First-principles data

Within r2SCAN, LaO12Sr3Ta3 in R3m (remark: signs depend on the cell's orientation) is found to have a second-harmonic coefficient (d22) of 2.01 pm/V, a second-harmonic coefficient (d33) of 0.80 pm/V and a second-harmonic coefficient (d31) of 0.05 pm/V.